Q: What does PBEsol ΔSCF on r²SCAN+rVV10 geometries give for a Cl atom (bonded to B; accepting 2 H bonds from O) of intact adsorbed BCl3 on OH- and NH-covered beta-phase Si3N4(0001) (6.0 and 6.0 per nm², respectively) (areal coverage of 0.67 per square nanometer) (remark: not checked against measurements; the surface is metastable, as it has a lower form; a bond of the surface opens)?
A: The Cl 2p3/2 core-electron binding energy shift (ΔCEBE) relative to Cl bound to B in an isolated BCl3 molecule is -2.53 eV.

Task: estimate the PBEsol ΔSCF on HSE06 geometries result for an O atom (bonded to 2 Si at 1.71 to 1.76 Å and 1 Zr at 2.17 Å; 1.5 Å from the defect's centre; 0.7 Å into the amorphous SiO2 from the interface) at an O vacancy (charge +2; 0.3 Å into the amorphous ZrO2 from the interface) in a stack of amorphous ZrO2 on an amorphous SiO2 substrate (remark: atoms' shifts narrowly missed their lab check; one small model of the interface; includes a wider rearrangement of the stack; atoms move off their sites; includes this model's interface dipole).
Answer: oxygen 1s binding energy minus its average over the interior of the amorphous ZrO2 lacking the defect 3.44 eV, oxygen 1s chemical shift excluding final-state screening, referred to the average photoemission line inside the amorphous ZrO2 film without the defect 2.26 eV and O 1s binding energy shift arising from final-state effects, relative to the average line inside the amorphous ZrO2 in the absence of the defect 1.18 eV

Task: estimate the r²SCAN+rVV10 result for the band of the symmetric C-H stretch of CH2 bonded to C and Si (one mode per cell) at the reacting site after the step O-H* + Si(nPr)Cl3 → O-Si(nPr)Cl2* + HCl on hydroxylated α-Al2O3(0001), with 15.3 bridging OH per nm² (1.4 nm² cell) (remark: not checked against measurements; the product may have lower forms).
Answer: infrared band strength per cell for out-of-plane polarisation 3.5 km/mol

Q: What does r²SCAN+rVV10 give for the etch step *TiI + *I → TiI2(g) (the Ti is an adatom, and takes I from the terrace) on Ti(0001) + 3.4 I nm⁻² (terrace) (surface unit cell of 1.19 nm²) (remark: r2SCAN+rVV10's magnetism here may be an artefact; the saddle may be that of another motion)?
A: The r(Ti-I) at the TS, bond formed is 3.96 Å, the length of the shortest of 3 scissile Ti-I bonds in the transition-state geometry is 2.84 Å, the length of the longest of 3 scissile Ti-I bonds in the transition-state geometry is 3.58 Å and the lower-bound estimate of the imaginary harmonic frequency at the transition state is 18 cm^-1.

Task: estimate the r²SCAN on r²SCAN+rVV10 geometries result for an O atom (bonded to O, and to Hf of the surface) of intact adsorbed O3 on fluorinated monoclinic HfO2(-111), with 18.3 F per nm² (coverage 0.76 per nm²) (remark: the surface is metastable, as it has a lower form).
Answer: initial-state Bader charge of O (no core hole) -0.17 e

Task: estimate the DFT (r2SCAN) result for (11-22) cleavage of hexagonal aluminum nitride in P63mc, #186 (wurtzite, non-planar (corrugated) fracture plane whose faces interpenetrate by 0.31 Å, Al outermost on one face, N on the other) (remark: may depend on the slab's thickness; this cut was chosen for its relaxed work, and a flat one may break fewer bonds).
Answer: maximum atomic moment m_max in the large-separation limit of rigid cleavage 0.60 μB

Q: What does PBEsol with a finer k-mesh on r²SCAN+rVV10 geometries give for a wurtzite-type ZnO(0001) capacitor with N-terminated VN(111) electrodes at zero bias (8-cation-layer monodomain film, abrupt interfaces, NaCl-type VN strained to match) (remark: the same calculation in HSE06 missed its lab check; an electrode reconstructed; a band edge is near the Fermi level in r2SCAN+rVV10, so carriers may spill into the film)?
A: The E_C − E_F at the interface that the polarisation points away from is 0.68 eV, the electron Schottky barrier height with polarization pointing toward the interface is -0.02 eV, the p-type SBH (polarization away from the interface) is 0.04 eV and the hole Schottky barrier height with polarization pointing toward the interface is 0.73 eV.

Task: estimate the optB88-vdW//rev-vdW-DF2 result for Al(CH3)3I* → Al(CH3)3* + I* on Al/Cu-terminated θ-CuAl2(101) (remark: this method puts whole depositions too far uphill).
Answer: reaction energy relative to isolated adsorbed species, without coadsorbate interactions -0.33 eV

Q: What does hybrid DFT (HSE06) give for Mg on Ga's site next to Zn on Ga's site in β-Ga2O3 in C2/m (in its lowest form at each charge) (remark: the spin is unsure; not checked against measurements)?
A: The acceptor ionization energy (0/-) is 1.00 eV, the pressure coefficient of ε(0/-1) − E_V is -9 meV/GPa and the shift per unit pressure of the (0/-1) trap depth measured from the conduction band edge, E_C − E_T is 56 meV/GPa.

Task: estimate the rev-vdW-DF2 result for NH* dissociation to H* and N* on the Ir(100) surface.
Answer: d(N–H) at the transition state for the bond being cleaved 1.43 Å, rigid-slab imaginary frequency at the first-order saddle point, given as a positive number 1211 cm^-1, net charge on the adsorbate at the saddle point (Bader partitioning) -0.60 e and E_ZPE(TS) − E_ZPE(IS) -0.20 eV

Task: estimate the harmonic transition-state theory on r²SCAN+rVV10//rev-vdW-DF2 result for the surface reaction SiH3Cl_ad → SiH3_ad + Cl_ad on Si-terminated Mo3Si(110) in the presence of 7.4 coadsorbed Br per nm² (1.35 nm² surface supercell) (remark: the same calculation in rev-vdW-DF2 missed its lab check on clean surfaces' barriers; the layer rearranges into a higher form than its reference, and a lower one may exist; an adsorbed state may be short-lived).
Answer: log10 k_b (s⁻¹ per site, unit coverages) at 300 °C 11.3

Q: What does r²SCAN+rVV10 give for lutetium-doped GaN, hexagonal BN-like polymorph with planarity enforced, 33.3% cation-site doping (film constrained in plane to the (0001) net of the wurtzite phase, equibiaxial strain +2%, alloy modeled by one Ga32Lu16N48 SQS)?
A: The Q_Bader(Ga), mean is 1.65 e, the Q_Bader(Lu), mean is 1.94 e and the Q_Bader(N), mean is -1.75 e.